First-principles data

formula, case, functional, remark, result
amorphous SiO2 with a surface OH density of 4.1 nm⁻², "band of the Si-O stretch of OH bonded to Si (mixed with the bend of OH bonded to Si; the highest in wavenumber of 3 such; one mode per cell) at the reacting site after the step O-H* + HfCl4 → O-HfCl3* + HCl, A_cell = 1.5 nm²", GGA-PBEsol, "not checked against measurements; one small patch, and a learned potential made the glass; the product may have lower forms; rough, from few k-points", total in-plane IR intensity per cell (both components added) 21 km/mol
clean Mo(110) surface, "band of the bend of CH bonded to two C and Mo (mixed with the bend of CH bonded to two C and two Mo; the 2nd highest in wavenumber of 6 such; one mode per cell) at the reacting site after the step aniline → NHPh* + H* (aniline dissociates at a bond to H), A_cell = 1.1 nm²", GGA-PBEsol, not checked against measurements; the product may have lower forms, "integrated IR absorption intensity per cell, polarised along the surface normal 0.1 km/mol"
clean Si(001)-2×1, "band of the rock of SiH2 bonded to Cl and Si (mixed with the motion of the slab's own bonds; one mode per cell) at the reacting site after the step SiH3Cl(g) → SiH2Cl* + H* (at the two atoms of one dimer (bare Si and bare Si)), 2.4 nm² cell", rev-vdW-DF2, not checked against measurements; the product may have lower forms, "integrated IR absorption intensity per cell, polarised along the surface normal 2.4 km/mol"
"hydroxylated monoclinic HfO2(-111), with 2.3 terminal OH and 2.3 bridging OH per nm²", "band of the Si-O stretch of O bonded to two Hf and Si (one mode per cell) at the reacting site after the step O-H* + SiMe3(NMe2) → O-SiMe3* + HNMe2, 1.3 nm² cell", GGA-PBEsol, "not checked against measurements; the product may have lower forms; rough, from few k-points", total in-plane IR intensity per cell (both components added) 6.8 km/mol
clean Ru(0001) surface, "band of the N-C stretch of CH2 bonded to N and Ru (mixed with the N-C stretch of CH3 bonded to N; one mode per cell) at the reacting site after the step NMe2* → MeN=CH2* + H* (earlier: NMe2 is adsorbed alone), A_cell = 1.0 nm²", r²SCAN+rVV10, not checked against measurements; the product may have lower forms, "integrated IR absorption intensity per cell, polarised along the surface normal 1.4 km/mol"
(0001)-oriented α-Al2O3 with a hydroxylated surface (15.3 bridging OH sites/nm²), "band of the Hf-O stretch of O bonded to two Al and Hf (mixed with the Al-O stretch of O bonded to two Al and Hf; one mode per cell) at the reacting site after the step O-H* + HfI4 → O-HfI3* + HI, A_cell = 1.4 nm²", GGA-PBEsol, "not checked against measurements; the product may have lower forms; rough, from few k-points", total in-plane IR intensity per cell (both components added) 230 km/mol
otherwise H-covered Ge(001)-2×1, "band of the symmetric Ge-H stretch of GeH3 bonded to Ge (2 modes per cell) at the reacting site after the step Ge2H6(g) → GeH3* + GeH3* (at the two atoms of one dimer (bare Ge and bare Ge)), 2.6 nm² cell", GGA-PBEsol, not checked against measurements; the product may have lower forms, "integrated IR absorption intensity per cell, polarised along the surface normal 48 km/mol"
amorphous InGaZnO4 with a surface OH density of 6.9 nm⁻², "band of the rock of SiH2 bonded to two O (mixed with the skeletal bend at SiH2 bonded to two O; one mode per cell) at the reacting site after the step O-H* + O-SiH2(NHtBu)* → (O)2SiH2* + tBuNH2 (earlier: SiH2(NHtBu)2 binds at O-H and loses NHtBu as tBuNH2), A_cell = 1.2 nm²", GGA-PBEsol, "not checked against measurements; one small patch, and a learned potential made the glass; the product may have lower forms", "integrated IR absorption intensity per cell, polarised along the surface normal 24 km/mol"